Task: estimate the LAK on r2SCAN geometries result for a Zn atom (bonded to 5 O; 3.57 Å from the defect) at an O vacancy holding one H (charge -1; as H on metal; the missing O was bonded to 2 In and 1 Zn; nearest metals In at 2.0 Å, In at 2.1 Å, Zn at 2.7 Å, Zn at 3.5 Å and In at 3.6 Å) in low-density non-crystalline InGaZnO4 (mass density 5.53 g/cm³) (remark: such values missed their lab check; a learned potential made the glass; it may ionize in a larger cell; metals trap two of the electrons, and in HSE06 such forms are almost never as stable as charge +1).
Answer: quadrupole coupling C_Q of ⁶⁷Zn -17.8 MHz